Calculated properties

trigonal Mg2HfZr3N6(0001) surface (P3m1, No. 156); r2SCAN; surface formation energy 1.68 J/m2
SrGa2Si4 (Cmc21), (001) surface; r2SCAN; surface formation energy 0.93 J/m2
Cs2MgSnTe4 (C2/c), (100) surface; r2SCAN+rVV10; surface formation energy 0.30 J/m2
tetragonal KScSi(001) surface (P4/nmm, No. 129); r2SCAN; surface formation energy 0.18 J/m2
triclinic Sn2GeTa4O13(010) surface (P1, No. 1); PBEsol; surface formation energy 0.91 J/m2
Li2Zn3GeP4 (P-42m), (212) surface; r2SCAN (remark: may be polar); surface formation energy 0.74 J/m2
monoclinic Ba5YO6(001) surface (C2/m, No. 12); r2SCAN; surface formation energy 0.44 J/m2
triclinic SiB8O8F12(1-11) surface (P1, No. 1); r2SCAN; surface formation energy 0.10 J/m2
cubic BaAgTiTaO6(211) surface (F-43m, No. 216); r2SCAN; surface formation energy 0.95 J/m2
tetragonal PbSe2(112) surface (I4/mcm, No. 140); r2SCAN+rVV10; surface formation energy 0.39 J/m2
KNa2Pb3Mg3In3Se12 (Imma), (110) surface; r2SCAN; surface formation energy 0.31 J/m2
monoclinic GeIrSe(001) surface (P2_1/c, No. 14); r2SCAN+rVV10; surface formation energy 1.42 J/m2
orthorhombic Be3TeS2(100) surface (Cmc2_1, No. 36); r2SCAN+rVV10; surface formation energy 0.61 J/m2
cubic TaNiAl(100) surface (F-43m, No. 216), no spin; r2SCAN (remark: may be polar); surface formation energy 2.57 J/m2
rhombohedral TiSeS(11-20) surface (R3m, No. 160); r2SCAN+rVV10; surface formation energy 0.93 J/m2
ScNi (Pm-3m), (110) surface, no spin; r2SCAN; surface formation energy 1.45 J/m2
LiSr6Y2O9 (P-31m), (10-11) surface; r2SCAN; surface formation energy 0.55 J/m2
orthorhombic PdO2(120) surface (Pbcn, No. 60); r2SCAN+rVV10; surface formation energy 1.81 J/m2
rhombohedral Sn2Ge3Te5(10-17) surface (R3m, No. 160); r2SCAN+rVV10; surface formation energy 0.40 J/m2
orthorhombic Li2Ba4SrGa2P4H2S2(100) surface (Imm2, No. 44); r2SCAN; surface formation energy 1.08 J/m2
C15 ZrCr2(211) surface (Fd-3m, No. 227), no spin; PBEsol; surface formation energy 2.93 J/m2
rhombohedral GaAl4As5(11-23) surface (R3m, No. 160); r2SCAN; surface formation energy 0.97 J/m2
orthorhombic Be2Ga2O5(301) surface (Ima2, No. 46); r2SCAN; surface formation energy 1.06 J/m2
Fe3Ni (P4/mmm), (203) surface; r2SCAN; surface formation energy 2.50 J/m2